DFT results

Crystal & Space group & Case & Functional & Calculated band gap E$_g$ [eV] \\
\hline
SrO2 & C2/c & at 2.5 GPa & PBEsol & 2.98 \\